crystal & space group & theory & D(EF) [per eV per atom] \\
\hline
Hf2Zn3Al & Fmmm & r2SCAN meta-GGA & 0.39 \\
CaZn5 & Pnma & r2SCAN meta-GGA & 0.36 \\
LaCu5P3 & Cmcm & r2SCAN meta-GGA & 0.25 \\
Zr7Co2Rh2 & Imm2 & r2SCAN meta-GGA & 0.81 \\
TlGaGeTe3 & Cmcm & r2SCAN+rVV10 & 0.015 \\
HfIrGa & Pnma & r2SCAN meta-GGA & 0.46 \\
CoV4S8 & P63/mmc & r2SCAN meta-GGA & 0.051 \\
Ir2CuB & Cmcm & r2SCAN meta-GGA & 0.61 \\
Sr4Pt2Zn3 & C2/m & r2SCAN meta-GGA & 0.54 \\
CaCu & Pnma & r2SCAN meta-GGA & 0.49 \\
Sc3In3UTe8 & R-3m & r2SCAN+rVV10 & 0.24 \\
Ba2Au6ZnAl & R-3m & r2SCAN meta-GGA & 0.40 \\
LaMgAuZn2 & Imm2 & r2SCAN meta-GGA & 0.57 \\
Ba3Au4Al2 & C2/m & r2SCAN meta-GGA & 0.47 \\
TbAg2In & Fm-3m & r2SCAN meta-GGA & 0.33 \\
Pt2In3 & P-3m1 & r2SCAN meta-GGA & 0.20 \\
Mg3InN & Pm-3m & r2SCAN meta-GGA & 0.26 \\
FePdPtAu & P4mm & r2SCAN meta-GGA & 0.46 \\
Ni5Si3 & C2/c & r2SCAN meta-GGA & 0.49 \\
Sr2Pt4AgGa3 & P-4m2 & r2SCAN meta-GGA & 0.43 \\
Y6Si2BiSe3 & C2/m & r2SCAN+rVV10 & 0.19 \\
BaGaAs & C2/m & r2SCAN+rVV10 & 0.16 \\
MgIn6Sn & P4/mmm & r2SCAN meta-GGA & 0.47 \\
Y3CoSi2 & Pnma & r2SCAN meta-GGA & 0.50 \\